Simulation summary

PBEsol predicts that WPt<sub>6</sub>Al<sub>6</sub> in Cm (-1% (001) biaxial strain) has a volume of 15.7 Å³ per atom. PET-MAD-S 1.6 (machine-learned potential) gives ordered Hf<sub>2</sub>Al<sub>0.5</sub>Ga<sub>0.5</sub> in I422 a volume of 19.9 Å³ per atom. PET-MAD-S 1.6 (machine-learned potential) predicts that ordered CdTe<sub>0.5</sub>Se<sub>0.5</sub> in Cm has a volume of 32.0 Å³ per atom. PBE predicts that SnBi5 in P-62m has a volume of 31.9 Å³ per atom.